Calculated properties

1. thermal ALD of HfSi onto the Si-terminated HfSi(210) substrate (b < c < a axis convention) from Hf(N(CH$_{3}$)$_{2}$)4, then SiH$_{3}$N(CH$_{3}$)$_{2}$, doses: 10 Pa for 2 s then 100 Pa for 10 s, with 5 s purges: a mean-field microkinetic model on optB88-vdW//rev-vdW-DF2 (worse than guessing on published processes) (remark: this model missed its lab check; growth from the precursor alone may be false; the model has no sink for the precursor's carbon, so any that stays limits growth; saturation is unsure, as dense layers rebuild the surface; no growth of HfSi, with solid SiC favoured; that may be false, as this functional puts deposition too far uphill) net number of Hf atoms deposited per unit area per cycle at 100 °C 0.00 atoms/nm², net number of Si atoms deposited per unit area per cycle at 100 °C 0.00 atoms/nm²